Computed values

With r²SCAN+rVV10//rev-vdW-DF2, we obtain for the reaction Al(CH3)Cl2* → Al(CH3)Cl* + Cl* on Ru(0001) (remark: the same calculation in rev-vdW-DF2 missed its lab check; the path may not begin at the reactant's pose; no saddle, as the path falls straight to the products) an energy of the proposed path's top relative to the gas-phase reactant of -2.69 eV.